## adsorbed layer of N atoms on Al/Ru-terminated RuAl(110), surface cell area 1.01 nm²
optB88-vdW//rev-vdW-DF2 results
remark: not checked against measurements; the surface itself rearranges; at best metastable in rev-vdW-DF2; may be far too high, as forms that rebuild the surface were set aside
E$_{f}$ per adsorbate at 13.8 nm⁻² (average, referenced to N$_{2}$(g)): -0.19 eV

## β-Si$_{3}$N$_{4}$(0001) with 6.0 × 10¹⁴ NH$_{2}$/cm² and 6.0 × 10¹⁴ NH/cm², etch step (*N)2SiF2 + HCl(g) + H2O(g) → (*N)SiClF2 + *NH + H2O(g) (HCl breaking the Si-N back bond, with H2O as the proton's relay; once the site has reacted with 1 HF; the site also has a dative bond to *NH2), 1.50 nm² surface cell
rev-vdW-DF2//r²SCAN+rVV10 results
remark: not checked against measurements; a lower adsorbed state, with the proton already passed, may exist
E(slab with both reactants co-adsorbed) − E(slab) − ΣE(isolated molecules): -1.01 eV